Compound	Symmetry	Method	Compression modulus [GPa]
silver bismuth tetraiodide (AgBiI4)	Imma	DFT (r2SCAN)	12